Calculated properties

* alpha-quartz silicon(IV) oxide, S_O-Zr_Si pair, in its lowest form at each charge: hybrid DFT (HSE06) (remark: not checked against measurements) relaxation volume in charge state 0 45.3 Å^3, rate of change of formation energy with (001) in-plane biaxial tensile strain at charge 0 -173 meV/%, rate of change of the formation energy with uniaxial-stress tensile strain along [100], q = 0, lowest value over orientations -121 meV/%, strain derivative of the defect formation energy for uniaxial stress along [100] (tensile strain positive), charge state 0, maximum over defect orientations -13 meV/%
* Rh(CH2CHCH2)2 adsorbed on Rh(111) with an I precoverage of 3.8 nm⁻², 1.57 nm² cell: RPBE//rev-vdW-DF2 (remark: the same calculation in rev-vdW-DF2 missed its lab check on clean surfaces) formation energy referenced to solid Rh and gas-phase CH4 and H2 8.18 eV
* corundum (aluminium oxide), Co_Al, net spin 2 μB at charge 0 and 3 μB at charge -1, in a metastable form at charge 0: HISS (remark: a lower electronic state was found; such values missed their lab check) vertical emission energy for radiative electron capture at charge state 0 4.97 eV, vertical photoionization energy for electron emission from charge state -1 7.99 eV, vertical emission energy for recombination of a valence band hole with the defect in charge state -1 1.46 eV, optical ionization energy (vertical) for hole detrapping from charge 0 4.47 eV
* wurtzite ZnO [P63mc], Na on Zn's site next to Na on Zn's site, in its lowest form at each charge: HSEsol (remark: the pair may not be bound; not checked against measurements) (2-/-) defect level above the top of the valence band 0.97 eV, rate of change with pressure of ET − EV for the (-1/-2) level -9 meV/GPa, d(EC − ET)/dp, -1/-2 level 23 meV/GPa
* zinc blende gallium monoarsenide, Cl_i, charge +1: hybrid DFT (HSE06) (remark: from a small supercell, whose images affect the defect strongly; rough, as an atom is too loosely held to be harmonic) on-site force constant of Cl along the softest direction 0.8 eV/Å², on-site IFC of Cl (intermediate axis) 5.6 eV/Å², on-site force constant of Cl along the stiffest direction 18.9 eV/Å²
* HfO2 (hafnium dioxide) [Pca2_1], Ti_Hf, charge -2, spin 1, about C1 symmetry, nucleus: Hf with 7 O at 2.06 to 2.22 Å, 3.45 Å from the atom with the most spin: r²SCAN on HSE06 geometries (remark: the electron may be partly the host's own) atomic spin population (Voronoi partitioning) 0.013 electrons
* •N≡Ga2Al dangling bond with an added F, near the interface of Si3N4 on polar-face Al0.25Ga0.75N, 1.1 Å into the Al0.25Ga0.75N from interface 2, the N face, (000-1), of Al0.25Ga0.75N against Si3N4: HISS (remark: one site in one model; the site was built around H, so may be tight; a lower structure may be missing; the passivant doesn't stay bonded at the defect; the defect moves or rebonds away from this site; its depth differs with its charge; not checked against measurements) F binding energy at fixed charge state q = -1 (free-atom reference, positive = bound) 3.00 eV, Eb vs. free F atom (EF = Ev + Eg/2 in Al0.25Ga0.75N, > 0 if bound) 3.00 eV, binding energy relative to an isolated F atom with the Fermi level at the conduction band minimum of Al0.25Ga0.75N (positive = bound) 5.00 eV
* O_i near the o-HfO2(100)/a-SiO2 interface, 0.1 Å into the orthorhombic HfO2 from interface 1, bonded to 1 Hf + 1 O at charge +1, bonded to 1 Hf + 1 Si at charge -2: TASK (remark: one site in one model; the same calculation in HSE06 missed its lab check) Hubbard U of the defect level, U_eff, with q = 0 as the middle charge state 0.36 eV, Hubbard U of the defect level, U_eff, with q = -1 as the middle charge state -1.14 eV
* Be-substituted AlSb (F-43m, Al-site dopant fraction 6.25%, dopant concentration 1.1×10²¹ cm⁻³), periodic array of neutral dopants, at the undoped r2SCAN+rVV10 lattice, no spin-orbit coupling: LAK on r²SCAN geometries (remark: not checked against measurements) number of delocalised holes introduced per dopant 1
* the reaction W(C6H6)2(g) + 6 H2O2(g) → W(s) + C6H6(g) + 6 CO2(g) + 9 H2(g): CCSD(T) with measured sublimation enthalpies reaction enthalpy at 298 K -18.99 eV
* HfO2/SiO2 gate stack on Si(001), O atom (bonded to 2 Si at 1.61 Å with an angle of 134°; 2.6 Å from the defect's centre; 1.3 Å into the amorphous SiO2 from the Si/SiO2 interface at the channel's upper face) at interstitial O (charge 0; 0.8 Å into the Si from the Si/SiO2 interface at the channel's upper face) in a stack: hybrid DFT (HSE06) (remark: one small model of the interface) ground-state IAO charge of O -0.92 e
* baddeleyite (zirconium oxide), Si_Zr-Ti_Zr pair, charge +1, spin 1/2, about C1 symmetry, nucleus: O with 3 Zr at 2.12 to 2.24 Å and 1 O at 2.14 Å, with the most spin: hybrid DFT (HSE06) (remark: a lower, rearranged state exists) Fermi contact hyperfine coupling a_iso of ¹⁷O -80.8 MHz, anisotropic ¹⁷O hyperfine coupling constant b (A∥ = a + 2b) -89.4 MHz, oxygen-17 quadrupole coupling constant (QCC) -8.27 MHz, asymmetry parameter η 0.06, atomic spin population (Voronoi partitioning) 0.558 electrons, l = 0 projected spin population in the atom's PAW sphere 0.014 electrons
* unpassivated NiO(100) surface, reaction Ni* + 2 HCl(g) + TMEDA(g) → Ni vacancy holding 2 H + NiCl2(TMEDA)(g) (TMEDA = tetramethylethylenediamine) at a top Ni atom (originally bonded to 5 O), 1.38 nm² cell: HSE06-D3(BJ)//r²SCAN+rVV10 (remark: not checked against measurements) overall reaction energy per removed atom -1.65 eV
* hexagonal gallium mononitride, Li_Ga-Zn_Ga pair, net spin 2 μB at charge -1 and 1 μB at charge -2: DFT (r2SCAN) (remark: the pair isn't bound at some charges) mass-weighted lattice relaxation ΔQ between the -1 and -2 charge states 0.69 amu^½ Å, maximum displacement of any atom between the q = -1 and q = -2 geometries 0.07 Å
* rutile tin(IV) oxide [P4_2/mnm], Sc_Sn, net spin 1 μB at charge 0 and 0 μB at charge -1: DD-r²SCAN mass-weighted lattice relaxation ΔQ between the 0 and -1 charge states 3.14 amu^½ Å, maximum displacement of any atom between the q = 0 and q = -1 geometries 0.17 Å
* clean Ru(0001) single-crystal surface, ordered monolayer of the alkyne C12H5F17 (R-C≡CH → RCC* + ½ H2, R = 1H,1H,2H,2H-perfluorodecyl), 2.27 molecules per nm², 1 per cell: BEEF-vdW on rev-vdW-DF2 geometries (remark: this kind of calculation missed its lab check; such changes were mostly too negative) overlayer-induced change in work function ΔW 0.36 eV
* amorphous InGaZnO4 with 6.9 OH per nm², band of the antisymmetric C-H stretch of CH3 bonded to Ga (2 modes per cell) at the reacting site after the step O-GaMe2* + H2O → O-GaMe(OH)* + CH4 (earlier: GaMe3 binds at O-H and loses Me as CH4), 1.2 nm² cell: r²SCAN+rVV10 (remark: one small patch, and a learned potential made the glass; the product may have lower forms) average interatomic distance in the bonds that stretch 1.091 Å, Cartesian interatomic force constant along the bond 30.8 eV/Å²
* single In adatom on Si(100)-(2×1), with one OH and one H on each dimer, and every OH on the same side of the row: rev-vdW-DF2 (remark: the same calculation in r2SCAN+rVV10 missed its lab check on barriers) adatom migration barrier for hopping in the most favorable direction 0.576 eV, ΔE_hop, second easiest direction 0.583 eV
* 2H-molybdenum(IV) sulfide, Se_S-H_i pair, 2H polytype, at the measured lattice, charge +1, C3v symmetry, local vibrational mode: the 2nd highest of 2, a bend or wag of H across its bond to S, 2-fold degenerate: DFT (r2SCAN) harmonic vibrational wavenumber 530 cm-1, harmonic mode frequency computed with fewer finite displacements for comparison across exchange-correlation functionals 535 cm-1
* near-interfacial H_i defect in the a-HfO2/single-layer MoS2 heterostructure, 0.5 Å into the amorphous HfO2 from interface 2, bonded to 1 O at charge +1, bonded to 1 Hf at charge -1: HSE06+D3(BJ) (remark: one site in one model; one charge is only metastable; this method missed its lab check; includes rebonding) 1D configuration coordinate offset ΔQ, charge states +1/-1 10.2 amu^½ Å
* H at an interstitial site in amorphous In-Ga-Zn oxide (In:Ga:Zn = 3:1:2 at. ratio), 168-atom sample no. 3: r²SCAN + transition-state theory (remark: a learned potential made the glass; not checked against measurements) ratio of proton to deuteron diffusivity at 100 °C 3.0, ratio of proton to deuteron diffusivity at 200 °C 2.1, ratio of proton to deuteron diffusivity at 300 °C 1.8, ratio of proton to deuteron diffusivity at 400 °C 1.7
* second transition state for Si–Ge bond breaking in SiGe wet etching by aqueous F⁻ (cluster model Si(GeH3)(OH)2-GeH3), 1 further explicit water, etchant at 1 mol/L, associative path; at this point: Si-Ge breaks: ωB97M-V/SMD//B3LYP-D4 Si-Ge Wiberg bond order (bond to the leaving group) 0.32, partial charge on the central Si from IAO population analysis 1.51 e, leaving-germanium IAO charge -0.30 e
* SrTiO3 (perovskite, 8 f.u. cell, 1 Nd in place of Sr, 1 Al in place of Ti), one quasi-random cell, stress-free, space group P1: r²SCAN+rVV10 (remark: not checked against measurements) mean distance between strontium and its coordinating neighbours 2.717 Å, shortest bond distance involving strontium 2.536 Å, ECoN(Sr) 11.2, maximum displacement of strontium atoms from their ideal sites 0.07 Å, mean distance between neodymium and its coordinating neighbours 2.619 Å, shortest bond distance involving neodymium 2.512 Å
* In2S3 bilayer of the α-In2Se3 type, fourfold side down over fourfold side up, going from AcBbA BcCaB to AcBbA CaAbC stacking by sliding, at -4% biaxial strain, sites lettered from the bottom, anions in capitals: r²SCAN+rVV10 (remark: not checked against measurements; a layer's own planes slip at some shifts, so it may keep its form only by symmetry) lattice constant (fixed at the monolayer value under this strain) 3.713 Å, change in the electrostatic potential discontinuity, top-side minus bottom-side vacuum -4.8 mV, switchable out-of-plane polarization P_2D (half the absolute change in dipole per area) 0.021 pC/m, binding energy per area between adjacent layers 15.80 meV/Å^2, maximum shear stress along the interlayer sliding path 288 MPa